Calculated properties

## Cl8 Cs1 Mn2 Sn1 (P-3)
r²SCAN+U+rVV10 results
electron effective mass: 0.75 m_0

## O6 Rh2 Sr1 (P-31m)
r2SCAN results
electron effective mass: 3.00 m_0